{"compound": "hydroxylated α-cristobalite SiO2(101) (single silanols, 4.9 OH/nm²)", "system": "reaction O-H* + AlBr3 → O-AlBr2* + HBr (first ligand exchange), lateral cell size 1.63 nm²", "method": "HSE06-D3(BJ)//r²SCAN+rVV10 with a ωB97M-V cluster correction", "remark": "not checked against measurements", "energy of adsorption of the unreacted species (exothermic taken as negative) [eV]": -1.80, "ΔE_rxn (separated reactants → separated products) [eV]": -1.39, "energy of the adsorbed products relative to the separated reactants, prior to desorption [eV]": -1.72, "energy cost of releasing the product molecule from the surface into the gas phase [eV]": 0.33}